Computed values

DFT-r2SCAN gives ZrY₄ (space group I4/m) a D_calc of 4.852 g/cm^3, a mean NN distance of 3.438 Å, a unit cell dimension a of 7.892 Å, a lattice parameter c of 4.910 Å and a mean distance between the yttrium site and the 12 closest atoms of 3.518 Å.